Calculated properties

ScTaGe4 in F222, (110) face, thickness t = 6.7 Å / PBE / surface energy 1.2 J/m2
ordered Sc0.6In0.2Al0.2N in I4mm / PET-MAD-S 1.6 (machine-learned potential) (remark: without LO-TO splitting) / top optical phonon 782 cm-1
Ta2N in P-31m / MACE-MPA-0 (machine-learned potential) / shear modulus (Hill average) 105.8 GPa / Young's modulus (Hill average) 285.1 GPa / elastic constant C11 450.0 GPa / elastic constant C12 228.2 GPa / elastic constant C13 247.9 GPa / elastic constant C33 450.3 GPa; vs observed: Ta2N (P63/mmc): Young's modulus 350 GPa (as-sputtered, less dense than annealed film, on sapphire, nanoindentation)
anatase HfO2 in I4_1/amd, neutral vacancy on the hafnium sublattice, 30-atom simulation cell / rSCAN / net spin moment of the cell 4 μB / largest spin moment on one atom 0.624 μB